First-principles data

a (0001)-oriented K$_{6}$Rb$_{6}$Cs$_{2}$Si$_{4}$Te$_{3}$F$_{24}$ surface (R-3m) was studied in HSE06, as a correction to r2SCAN (remark: about 0.8 eV more on a face of like energy), where its electron affinity by HSE06 equals -0.12 eV and its ionisation energy by HSE06 at the most stable face equals 2.94 eV.

Within DFT (r2SCAN), Ag$_{2}$Hf$_{2}$N (R-3m) is found to have a bulk modulus of 133 GPa.

Within DFT (r2SCAN), Nb$_{16}$Sr$_{6}$NaO$_{32}$ (Pmm2) is found to have a volume of 13.6 Å³/atom.

Within DFT (r2SCAN), a (0001)-oriented Ag$_{14}$Ni$_{45}$Ge$_{16}$ surface (P-3) is found to have a surface energy of 0.75 J/m2.

Within r2SCAN+rVV10, Al$_{2}$CaTe$_{4}$ (I422) is found to have an energy of formation of -0.90 eV/atom.

Within DFT (r2SCAN), Ru$_{4}$YBaAs$_{4}$ (P4/mmm) is found to have a shear modulus of 57 GPa and a Young's modulus of 144 GPa.

zinc orthotellurate (R-3) was studied in hybrid DFT (HSE06), where its calculated band gap equals 3.37 eV.

Within r2SCAN+rVV10, Ba$_{6}$BiScB$_{6}$O$_{18}$ (R-3) is found to have a shear modulus of 39 GPa and a Young's modulus of 101 GPa.

Within hybrid DFT (HSE06), Sc$_{3}$Gd$_{2}$Rb$_{5}$O$_{10}$ (Cmcm) is found to have a calculated least direct gap of 5.02 eV and a calculated band gap with spin-orbit coupling of 4.96 eV.

Ti$_{3}$GaO$_{8}$ (C2/m) was studied in r2SCAN+U, where its shear modulus equals 99 GPa and its Young's modulus equals 258 GPa.

Within DFT (r2SCAN), a neutral C vacancy in Hf2TiNb4C5 (P-1) (C-rich) is found to have a defect formation energy of 2.23 eV.

a (001)-oriented Cd$_{2}$Cu$_{3}$MnTi$_{4}$ surface (P4mm) (NSP calculation) was studied in DFT (r2SCAN), where its surface energy equals 0.82 J/m2.

half-Heusler NiMgSb (F-43m) was studied in DFT (r2SCAN), where its bulk modulus equals 93 GPa.

AlFeO$_{3}$ (C2/m) was studied in r2SCAN+U, where its bulk modulus equals 176 GPa.

Within DFT (r2SCAN), a (010)-oriented NiY surface (Cmcm) (NSP calculation) is found to have a work function of 2.72 eV.

MgLaSiO$_{4}$F (C2/c) was studied in r2SCAN+U, scaled to measurement, where its energy of Mn²⁺'s emission from r2SCAN+U equals 1.73 eV.

Ga$_{6}$Co$_{8}$Ni$_{8}$CuLiO$_{32}$ (P-4m2) was studied in DFT (r2SCAN) (remark: the magnetic order is undecided), where its largest atomic moment equals 1.47 μB, its magnetisation equals 0.26 T, its size of the spin polarisation at Fermi level equals 100 % and its lead of parallel spins over the best other order equals 3 meV per magnetic atom.

a (001)-oriented Ga$_{3}$AsSe$_{3}$ surface (Cm) was studied in r2SCAN+rVV10, where its surface energy equals 0.64 J/m2.

MgCs$_{2}$SiTe$_{4}$ (I-42m) was studied in r2SCAN+rVV10, where its density equals 4.62 g/cm³, its energy above competing phases equals 23 meV/atom and its cohesive energy equals 3.18 eV/atom.

Within DFT (r2SCAN), MoCo3Ni8 (R-3m) is found to have a net moment of 0.83 μB/atom.

Within evGW0 from r2SCAN, KSc(CO3)2 (R-3) is found to have a least direct gap by evGW0 of 8.16 eV.

Within r2SCAN+rVV10, a (112)-oriented V$_{5}$TiC$_{3}$ surface (C2/m) is found to have a surface energy of 3.13 J/m2.

Within r2SCAN+U+rVV10, Mn$_{4}$H$_{17}$P$_{9}$O$_{23}$ (P1) is found to have a net moment of 0.00 μB/atom.

Within DFT (r2SCAN), a (11-1)-oriented Ag$_{2}$SiTe$_{3}$ surface (Cc) is found to have a surface energy of 0.28 J/m2.

AlGa$_{2}$Co (Cmcm) was studied in DFT (r2SCAN), where its density equals 6.74 g/cm³, its energy above competing phases equals 87 meV/atom, its cohesive energy equals 3.68 eV/atom and its states at Fermi level equals 0.26 per eV per atom.

Within DFT (r2SCAN), LuAM (P2$_{1}$/c) is found to have a net moment of 0.00 μB/atom.

TiAg$_{2}$S$_{3}$ (P3) was studied in hybrid DFT (HSE06), where its calculated band gap equals 1.55 eV.

a (100)-oriented CrGaSiO$_{5}$ surface (P-1) was studied in DFT (r2SCAN), where its surface energy equals 0.88 J/m2.

Cu$_{3}$SrO$_{4}$ (Cmmm) was studied in r2SCAN+U, where its volume equals 13.3 Å³/atom.

Within DFT (r2SCAN), the (001) surface of Fe2Pd5Pt2 (Cm) is found to have a surface energy of 1.62 J/m2.

Within HSEsol, CdAg$_{12}$Ca$_{5}$Te$_{12}$ (P-1) is found to have a volume of 26.3 Å³/atom.

ordered In$_{0.25}$Ga$_{0.75}$BO$_{3}$ (R32) was studied in hybrid DFT (HSE06), where its calculated band gap equals 4.46 eV.